gas-phase fragmentation of BH2(NCO)⁺ to H⁺ and neutral BH(NCO); ωB97M-V//ωB97X-D3(BJ) (remark: not checked against measurements); fragmentation energy at 0 K: 7.26 eV
gas-phase dissociation Ga(vinyl)2⁺ → Ga(vinyl)⁺ + C2H3; ωB97M-V//ωB97X-D3(BJ) (remark: not checked against measurements); fragmentation energy at 0 K: 3.60 eV
gas-phase dissociation InCl2(Me-amd)⁻ → InCl2 + Me-amd⁻, Me-amd: N,N'-dimethylacetamidinato; ωB97M-V//ωB97X-D3(BJ) (remark: not checked against measurements); fragmentation energy at 0 K: 2.92 eV
gas-phase dissociation ZnMe(OPh)⁻ → Zn(OPh) + CH3⁻; ωB97M-V//ωB97X-D3(BJ) (remark: not checked against measurements); fragmentation energy at 0 K: 3.47 eV
Br atom loss from gas-phase SOBr⁻ to give SO⁻; ωB97M-V//ωB97X-D3(BJ) (remark: not checked against measurements; a ground state's spin is unsure); fragmentation energy at 0 K: 2.63 eV
gas-phase dissociation CF3CHFCHF2⁻ (much stretched) → CF3CHF + CHF2⁻, parent molecule: 1,1,1,2,3,3-hexafluoropropane; ωB97M-V//ωB97X-D3(BJ) (remark: not checked against measurements); fragmentation energy at 0 K: 3.22 eV
the gas-phase dissociation Sb(SiH3)3⁺ → Sb(SiH3)2⁺ + SiH3; ωB97M-V//ωB97X-D3(BJ) (remark: not checked against measurements); fragmentation energy at 0 K: 2.68 eV
the gas-phase dissociation RuCpEt(CO)2⁻ → RuCpEt(CO)⁻ (rearranged) + CO; ωB97M-V//ωB97X-D3(BJ) (remark: not checked against measurements); fragmentation energy at 0 K: 0.77 eV
breakup of the free negative ion IrOCl4⁻ into IrCl4 and O⁻ fragments; ωB97M-V//ωB97X-D3(BJ) (remark: not checked against measurements); fragmentation energy at 0 K: 6.19 eV
gas-phase dissociation RuCpCl(CO)2⁺ → RuCp(CO)2 + Cl⁺; ωB97M-V//ωB97X-D3(BJ) (remark: not checked against measurements); fragmentation energy at 0 K: 8.43 eV
gas-phase dissociation RuCp(allyl)(CO)⁻ (rearranged) → RuCp(CO) + allyl⁻; ωB97M-V//ωB97X-D3(BJ) (remark: not checked against measurements; the ion is at best metastable); fragmentation energy at 0 K: 2.98 eV
bond cleavage in isolated ZrF(OH)⁻ giving ZrF⁻ + OH; ωB97M-V//ωB97X-D3(BJ) (remark: not checked against measurements); fragmentation energy at 0 K: 5.49 eV